Calculated properties

r2SCAN on r2SCAN+rVV10 geometries run on chromium substituting for gallium at the 180-degree domain wall on (21-30) in wurtzite GaN, an IDB* with a kink every 2½ cells, whose step moves those kinks, charge 0, one defect per 87 Å² of wall (remark: not checked against measurements) finished: barrier for the wall to step through the defect (easier direction) = 0.953 eV, barrier for the wall to step through the defect (harder direction) = 0.967 eV, highest overall climb for the wall to pass the defect (easier direction) = 1.415 eV, highest overall climb for the wall to pass the defect (harder direction) = 1.417 eV, barrier for the same area of wall without the defect = 1.135 eV
r2SCAN+rVV10 run on Si(100)-(2×1), with one H on each dimer atom, etch step I(g) → I (on its neighbour Si and a further Si), with the surface's Si-Si parted (the first reaction of I• near the Si-Si back bond of (*Si)2(*SiH)SiI), 1.18 nm² cell (remark: the gas has taken charge in one state, which semilocal DFT tends to put too low; the saddle may be that of another motion) finished: zero-point correction to the activation barrier (from the adsorbed state) = -0.02 eV
rev-vdW-DF2 run on SiH2I2* → SiHI2* + H* step on Si-terminated Mo3Si(110) at a N(CH3)2 precoverage of 3.7 nm⁻², 1.35 nm² cell (remark: this method missed its lab check on clean surfaces' barriers; the layer rearranges into a higher form than its reference, and a lower one may exist; the search may have missed a lower arrangement of the layer) finished: activation barrier from the adsorbed reactant = 0.27 eV, reverse activation barrier from the separately adsorbed products = 0.32 eV, energy of the transition state less that on the clean surface, both relative to the gas = 0.73 eV
GGA-PBEsol run on silver diffusion along the Σ11 (113)[1-10] symmetric tilt grain boundary in face-centered cubic rhodium (remark: the same calculation in r2SCAN missed its lab check) finished: activation energy including any defect formation (along [1-10]) = 2.74 eV, activation energy including any defect formation (along [33-2]) = 3.62 eV, activation energy in the easiest direction minus the bulk's = -1.09 eV, activation energy in the easiest direction minus the bulk's, plus the segregation energy = -1.43 eV
HSE run on hafnium silicate (space group I4_1/amd, #141), pair made of substitutional yttrium on the hafnium site and substitutional phosphorus on the silicon site, in its lowest form at each charge (remark: the supercell may bias an open shell's anisotropy; not checked against measurements) finished: transition level above the valence band top at a hydrostatic volume change of -1.5% (+1/0) = 0.020 eV, transition level above the valence band top at a hydrostatic volume change of +1.5% (+1/0) = 0.055 eV, transition level above the valence band top at +2% biaxial strain in the (001) plane (+1/0) = 0.103 eV, transition level above the valence band top at -1% strain under uniaxial stress along [100] in the most favourable orientation (+1/0) = 0.029 eV, transition level above the valence band top at +1% strain under uniaxial stress along [100] in the most favourable orientation (+1/0) = 0.069 eV
r2SCAN+rVV10 run on TMSCl adsorbed on the clean Ru(10-10) surface, coverage 1.09 per nm², intact (remark: at best metastable, as a reacted form is lower in r2SCAN+rVV10) finished: deformation energy of the surface = 0.03 eV, deformation energy of the adsorbate = 0.10 eV, interaction energy of the deformed adsorbate and surface = -1.27 eV, nonlocal dispersion term of the adsorption energy = -0.52 eV
DD-PBE0 on HSE06 geometries run on ordered Hf0.5Zr0.5O2 (space group Pc, #7), pair made of substitutional tungsten on the hafnium site and substitutional lanthanum on the zirconium site, polar orthorhombic phase, Hf and Zr in alternate (001) planes, charge -1, spin 1, about C1 symmetry, nucleus: La with 8 O at 2.24 to 2.90 Å, part of the defect, 3.76 Å from the atom with the most spin finished: net spin on the atom (in its Voronoi cell) = 0.006 electrons
rev-vdW-DF2 run on β-phase Si3N4 (0001) surface with areal densities of 6.0 NH2/nm² and 6.0 NH/nm², band of the twist of CH2 bonded to two C (mixed with the bend of NH bonded to two Si; the lower in wavenumber of 2 such; one mode per cell) at the reacting site after the step Ru(chd)(CO)3 → Ru(chd)(CO)2* + CO (chd = 1,3-cyclohexadiene), 1.5 nm² cell (remark: such values missed their lab check in r2SCAN+rVV10; the product may have lower forms) finished: harmonic wavenumber = 1156 cm-1
r2SCAN on r2SCAN+rVV10 geometries run on hydrogenated amorphous Si network (H12Si108) in which 10% of the atoms are H, reaction Si-Si + HCl → Si-Cl + H-Si of one molecule with one Si-Si bond, at one 2.29 Å bond picked for a low transition state, with the attacked Si bonded to 4 Si, and the leaving Si to 4 Si at angles of 62°, 111° and 138° to the bond (remark: barely checked against measurements; a learned potential made the glass; probably about 0.2 eV too low, to judge by coupled cluster on molecules; the attacked bond doesn't fully break) finished: activation barrier (from the molecule's lowest state beside the bond) = 0.12 eV
LAK on r2SCAN geometries run on amorphous InGaZnO_x (In/Ga/Zn molar ratio 3/2/1), Ga atom (bonded to 5 O; 3.24 Å from the defect) at interstitial H (charge +1; as a hydroxyl; nearest metals Ga at 2.4 Å, Ga at 2.6 Å, Ga at 2.6 Å, In at 2.6 Å and In at 2.9 Å) (remark: such values missed their lab check; a learned potential made the glass) finished: quadrupole coupling C_Q of ⁷¹Ga = -26.0 MHz
LAK on r2SCAN geometries run on amorphous InGaZnO_x (In/Ga/Zn molar ratio 4/1/1), O atom (bonded to 3 In; 2.99 Å from the defect) at an O vacancy holding one H (charge +1; as H on metal; the missing O was bonded to 3 In; nearest metals In at 2.1 Å, In at 2.3 Å, In at 2.5 Å, In at 3.1 Å and In at 3.2 Å) (remark: such values missed their lab check; a learned potential made the glass) finished: quadrupole coupling C_Q of ¹⁷O = 4.04 MHz
PBEsol on r2SCAN geometries run on rhodium silicide (space group Pnma, #62), substitutional rhenium on the rhodium site, rich limits set by the pure elements or spontaneous vacancies, ignoring other compounds (remark: not checked against measurements) finished: solution energy (Rh-rich, Re from bulk Re) = 1.61 eV, solution energy (Si-rich, Re from bulk Re) = -0.16 eV
r²SCAN run on amorphous In-Ga-Zn oxide (In:Ga:Zn = 2:1:2), O atom (bonded to 1 In and 2 Zn; 2.89 Å from the defect) at an O vacancy holding one H (charge +1; as H on metal; the missing O was bonded to 2 In and 1 Zn; nearest metals In at 2.1 Å, Zn at 2.5 Å, Zn at 2.6 Å, In at 2.7 Å and Zn at 3.2 Å) (remark: not checked against measurements; a learned potential made the glass; without the cell's charged background, about 0.2 eV higher per unit of positive charge; with the core hole its sign may differ) finished: initial-state O 1s binding-energy shift (relative to its element's mean in the defect-free film) = 0.34 eV, initial-state O 1s binding-energy shift (relative to the same atom without the defect) = 0.10 eV
binary-encounter-Bethe (BEB) theory on G0W0 levels//ωB97X-D3(BJ) run on gaseous Bi(SiH3)3, name: tris(silyl)bismuth (remark: not checked against measurements) finished: electron-impact ionization rate coefficient (Maxwellian electrons, kT = 2 eV) = 9.8e-16 m³/s, electron-impact ionization rate coefficient (Maxwellian electrons, kT = 3 eV) = 7e-15 m³/s, electron-impact ionization rate coefficient (Maxwellian electrons, kT = 5 eV) = 3.9e-14 m³/s, electron-impact ionization rate coefficient (Maxwellian electrons, kT = 10 eV) = 1.8e-13 m³/s
HSE06 at r2SCAN's lattice run on zinc-blende aluminum arsenide (space group F-43m, #216), pair made of substitutional tellurium on the arsenic site and substitutional silicon on the aluminum site, charge 0, C3v symmetry, local vibrational mode: the 2nd highest of 3, mostly of atoms other than the defect's Si, 2-fold degenerate, in a phonon gap (remark: its lab check passed, but had no case like this) finished: harmonic wavenumber (64-site cell, one k-point) = 306 cm-1
harmonic transition-state theory on RPBE//rev-vdW-DF2 run on reaction Ir(C2H4)2(acac)* → Ir(C2H4)(acac)* + C2H4* on Ir(211) precovered with 7.7 NH per nm², 1.82 nm² cell, acac: acetylacetonate (remark: the barrier may be far too high, as the path may not begin at the reactant's lowest pose; any barrier to entering the layer is left out; may be too fast, as any rise to the separated fragments isn't counted) finished: log10 of the reaction probability per collision from the gas (300 °C, if the layer doesn't block it) = -15.3
ωB97M-V//ωB97X-D3(BJ) run on protolysis reaction Ti(CH3)Cl3(g) + HN(CH3)2(g) → Ti(N(CH3)2)Cl3(g) + CH4(g) finished: Eckart tunneling factor at the highest transition state (100 °C) = 7.7, Eckart tunneling factor at the highest transition state (200 °C) = 3.1, Eckart tunneling factor at the highest transition state (300 °C) = 2.1, Eckart tunneling factor at the highest transition state (400 °C) = 1.7
r2SCAN ΔSCF run on In-Zn-O in the amorphous phase (In:Zn at. ratio 2:1), O atom (neighbours Zn at 1.98 Å (which has 4 O), In at 2.11 Å (5 O), In at 2.16 Å (5 O), In at 2.22 Å (5 O)), defect-free, quenched sample 4 (remark: not checked against measurements; a learned potential made the glass) finished: core-level O 1s binding-energy shift (relative to its element's mean in the defect-free film) = 0.57 eV
r2SCAN+rVV10 run on Si2N2O (amorphous), reaction Si-N + CH3OH → Si-OCH3 + H-N of one molecule with one Si-N bond, at one 1.69 Å bond picked as typical, with the attacked Si bonded to 1 O and 3 N, and the leaving N to 3 Si at angles of 90° and 156° to the bond, at the transition state (remark: a learned potential made the glass; the attacked bond doesn't fully break) finished: Bader charge of the attacked Si = 3.14 e, Bader charge of the leaving N = -2.18 e, Bader charge of the molecule's O = -1.28 e, Bader charge of the transferred H = 0.53 e
LAK on r2SCAN geometries run on amorphous In-Ga oxide (In:Ga = 1:2), Ga atom (bonded to 4 O; 3.56 Å from the defect) at interstitial H (charge -1; as a hydroxyl; nearest metals Ga at 2.4 Å, Ga at 2.5 Å, Ga at 2.7 Å, Ga at 2.8 Å and In at 3.2 Å) (remark: such values missed their lab check; a learned potential made the glass; it may ionize in a larger cell; metals trap two of the electrons, and in HSE06 such forms are almost never as stable as charge +1) finished: quadrupole coupling C_Q of ⁷¹Ga = -27.8 MHz
HSE06 ΔSCF on r2SCAN+rVV10 geometries run on hydroxylated monoclinic ZrO2(-111), with 4.5 bridging OH per nm², surface Zr atom (bonded to 6 O, and to P of the adsorbate; 1.6 Å below the adsorbate-free surface's top heavy atom) beside intact adsorbed PH3, coverage 0.75 per nm² (remark: its lab check passed, but had no case like this; less sure for a transition metal in a compound) finished: core-level Zr 3d5/2 binding-energy shift (relative to the substrate's own line) = -0.29 eV
r2SCAN ΔSCF on r2SCAN+rVV10 geometries run on amorphous SiO2 surface with Si-CH3 species at an areal density of 4.1 nm⁻², Hf atom (in C12H28HfO4; bonded to 4 O, and to O of the surface) of reacted Hf(OiPr)4 (split into C9H21HfO3 (on O) and C3H7O (on Si)), coverage 0.34 per nm² (remark: not checked against measurements; one small patch, and a learned potential made the glass; other products may be lower; less sure for a transition metal in a compound) finished: core-level Hf 4f7/2 binding-energy shift (relative to Hf bonded to 4 O in gaseous Hf(OiPr)4) = 0.02 eV, initial-state part of the Hf 4f7/2 shift (relative to Hf bonded to 4 O in gaseous Hf(OiPr)4) = 0.57 eV, final-state (screening) part of the Hf 4f7/2 shift (relative to Hf bonded to 4 O in gaseous Hf(OiPr)4) = -0.55 eV
optB88-vdW on rev-vdW-DF2 geometries run on bare α-Al2O3(1-102), ordered monolayer of the carboxylic acid C7H6O2 (R-COOH → RCOO* + H*, R = phenyl, H* on a surface anion), 4.11 molecules per nm², 2 per cell (remark: this kind of calculation missed its lab check; such changes were mostly too negative) finished: change in work function on coating (the step in the vacuum level, with no band bending) = -2.01 eV
r²SCAN run on o-hafnium oxide (space group Pca2_1, #29), pair made of substitutional yttrium on the hafnium site and substitutional nitrogen on the oxygen site, charge +2, at a 3-fold site of O, C1 symmetry, atom: the defect's N, with 2 O and 2 Hf as neighbours finished: single-atom (Einstein) wavenumber (stiffest axis, with all other atoms held) = 811 cm-1, single-atom (Einstein) wavenumber (middle axis, with all other atoms held) = 581 cm-1, single-atom (Einstein) wavenumber (softest axis, with all other atoms held) = 541 cm-1
LC-ωPBE-D3(BJ)/SMD//B3LYP-D4 run on aqueous oxidation of the Si-Si bond of SiH2(OH)-SiH2BH3⁻ (a cluster model of boron-doped silicon) by peracetic acid, 3 further explicit waters, etchant at 1 mol/L, an alternative to the lowest path found, multistep oxidation (remark: this method missed its lab check) finished: Gibbs energy barrier at 25 °C (largest rise from the reactants or any minimum reached first) = 111.6 kJ/mol
r2SCAN+rVV10 run on Mo(110), with half a layer of O in threefold hollows (2×1), band of the in-plane vibration of H bonded to three Mo (the lower in wavenumber of 2 such; one mode per cell) at the reacting site after the step H2O → OH* + H* (H2O dissociates at a bond to H), 1.1 nm² cell (remark: such values missed their lab check in r2SCAN+rVV10; the product may have lower forms) finished: harmonic wavenumber = 596 cm-1, harmonic wavenumber with D in place of H = 423 cm-1
HSE06-D3(BJ)//r2SCAN+rVV10 run on hydrogen-passivated (2×1) reconstruction of the germanium (001) surface, outside the reaction site, reaction CH3* + H* → CH4(g) (recombinative desorption) at the two atoms of one dimer (Ge-CH3 and Sn-H), 2.56 nm² cell (remark: r2SCAN+rVV10 missed its lab check on barriers; the surface rearranged as it relaxed) finished: activation barrier = 2.10 eV, reverse barrier (from the adsorbed products) = 1.65 eV
HSE run on cassiterite (tin dioxide), substitutional rhenium on the tin site, net spin 0 μB at charge +3 and 1 μB at charge +2 finished: transition level above valence band (+3/+2) = 0.45 eV, transition level below conduction band (+3/+2) = 2.42 eV
DFT-LDA run on layered hexagonal Zn0.67Mg0.33O, held flat, with Sc substituted on 4.17% of cation sites and 2.08% of cation sites left vacant for charge compensation, stress-free, one quasi-random Zn29Mg16Sc2O48 cell (remark: not checked against measurements) finished: energy relative to the wurtzite phase = 16.7 meV per formula unit
r2SCAN+rVV10 run on Si0.5Ge0.5(100) p(2×2) buckled-dimer surface with 8.2 H atoms nm⁻² adsorbed on the initially clean surface, 1.23 nm² cell (remark: a rebuilt layer, which a real surface needn't reach; one random arrangement of the alloy; this method missed its lab check on level shifts) finished: highest occupied level of the slab's upper half (relative to vacuum) = -5.07 eV, lowest unoccupied level of the slab's upper half (relative to vacuum) = -3.55 eV
HSE run on cubic yttrium oxide, pair made of substitutional fluorine on the oxygen site and substitutional calcium on the yttrium site, charge +1, spin 1/2, on the Y site with 6 O at a mean 2.28 Å, about C1 symmetry, nucleus: O with 4 Y at 2.24 to 2.34 Å, 2.84 Å from the atom with the most spin finished: isotropic ¹⁷O hyperfine coupling a = -8.47 MHz, axial ¹⁷O hyperfine coupling b (A∥ = a + 2b) = -12.1 MHz, net spin on the atom (in its Voronoi cell) = 0.070 electrons, net s spin on the atom (in its PAW sphere) = 0.002 electrons, net p spin on the atom (in its PAW sphere) = 0.064 electrons
LAK on r2SCAN geometries run on amorphous InGaZnO_x (In/Ga/Zn molar ratio 3/1/1), O atom (bonded to 3 In and 1 Zn; 2.97 Å from the defect) at an O vacancy holding two H (charge +2; as one H on metal and a hydroxyl; the missing O was bonded to 2 In and 1 Ga; nearest metals Ga at 1.7 Å, In at 2.3 Å, In at 2.9 Å, In at 3.3 Å and Zn at 3.4 Å) (remark: such values missed their lab check; a learned potential made the glass; includes a lasting rearrangement of the glass) finished: quadrupole coupling C_Q of ¹⁷O = -3.97 MHz